Calculated properties

Within r2SCAN, Mo2W2PdPt7 [Pmm2] (+0.75% (001) biaxial strain) is found to have a cell length a of 2.786 Å, a b-axis length of 3.992 Å, a unit cell dimension c of 16.51 Å, a ρ of 18.38 g/cc, an average nearest-neighbor distance of 2.726 Å and a d_min(Pt–first shell) of 2.696 Å. Within r2SCAN, HfNb2WC3 [R3m] (under 3 GPa) is found to have a cell length a of 3.136 Å, a unit cell dimension c of 30.40 Å, a ρ of 11.24 g/cc, an average nearest-neighbor distance of 2.183 Å, a d_min(C–first shell) of 2.105 Å and a distance from carbon to the furthest atom in its first coordination sphere of 2.289 Å. Within PBEsol, CoNi4Al5 [P3m1] is found to have a cell length a of 2.712 Å, a unit cell dimension c of 19.61 Å, a ρ of 5.699 g/cc, an average nearest-neighbor distance of 2.419 Å, a d_min(Al–first shell) of 2.401 Å and a distance from aluminum to the furthest atom in its first coordination sphere of 2.816 Å. Within r2SCAN, Nb5WCo4 [P4/mmm] is found to have a cell length a of 3.202 Å, a unit cell dimension c of 14.25 Å, a ρ of 10.05 g/cc, an average nearest-neighbor distance of 2.662 Å, a d_min(W–first shell) of 2.757 Å and a distance from tungsten to the furthest atom in its first coordination sphere of 3.202 Å. Zr3Se5Te [R3] was studied in r²SCAN+D3(BJ), where its cell length a equals 6.616 Å, its unit cell dimension c equals 18.98 Å, its ρ equals 5.514 g/cc, its average nearest-neighbor distance equals 2.711 Å, its d_min(Te–first shell) equals 2.901 Å and its distance from tellurium to the furthest atom in its first coordination sphere equals 2.901 Å. When CO2 (Pa-3) is measured, a = 5.64 Å (cubic) and the density is 1.594 g/cm³ (solid, 173 K). Within HSE06+D3, CO2 [Pa-3] is found to have a cell length a of 5.684 Å, a ρ of 1.592 g/cc, an average nearest-neighbor distance of 1.162 Å, a d_min(O–first shell) of 1.162 Å and a distance from oxygen to the furthest atom in its first coordination sphere of 1.162 Å. Cu2HgGeSeTe3 [Cm] (-2.4% (001) biaxial strain) was studied in r2SCAN, where its cell length a equals 8.403 Å, its b-axis length equals 8.421 Å, its unit cell dimension c equals 7.335 Å, its ρ equals 6.686 g/cc, its average nearest-neighbor distance equals 2.502 Å and its d_min(Hg–first shell) equals 2.723 Å. HfZrSeO5 [Pm] was studied in HSE06+D3, where its cell length a equals 4.043 Å, its b-axis length equals 3.275 Å, its unit cell dimension c equals 8.127 Å, its ρ equals 6.640 g/cc, its average nearest-neighbor distance equals 1.910 Å and its β (conventional cell) equals 94.88 °. Within PBEsol, Mg2GdAg [I4/mmm] (under 3 GPa) is found to have a cell length a of 4.851 Å, a unit cell dimension c of 6.896 Å, a ρ of 6.421 g/cc, an average nearest-neighbor distance of 2.976 Å, a d_min(Gd–first shell) of 2.976 Å and a distance from gadolinium to the furthest atom in its first coordination sphere of 2.976 Å. In5GaNAs5 [Cm] was studied in r2SCAN, where its cell length a equals 21.38 Å, its b-axis length equals 4.139 Å, its unit cell dimension c equals 7.208 Å, its ρ equals 5.708 g/cc, its average nearest-neighbor distance equals 2.423 Å and its β (conventional cell) equals 109.6 °. V8Ga4BC3 [R3m] (+1.6% (0001) biaxial strain) was studied in r2SCAN, where its cell length a equals 5.915 Å, its unit cell dimension c equals 19.25 Å, its ρ equals 6.261 g/cc, its average nearest-neighbor distance equals 2.195 Å, its d_min(Ga–first shell) equals 2.689 Å and its distance from gallium to the furthest atom in its first coordination sphere equals 3.191 Å. Within r2SCAN, CsFeO6I [P312] (under 5 GPa) is found to have a cell length a of 4.963 Å, a unit cell dimension c of 6.477 Å, a ρ of 4.947 g/cc, an average nearest-neighbor distance of 1.984 Å and a mean bond length between the Cs site and its 6 nearest neighbours of 2.896 Å.